Calculated properties

## calcium zinc silicide CaZnSi (P6₃/mmc), -1.5% biaxial strain in the (0001) plane
optPBE-vdW results
V/N: 21.1 Å^3/atom

## Mg₃LaSc₂ intermetallic (P4/mmm)
SevenNet-l3i5 (machine-learned potential) results
remark: doubtful: it relaxed to a cell whose proportions differ from the given one's by over 8%
V/N: 26.0 Å^3/atom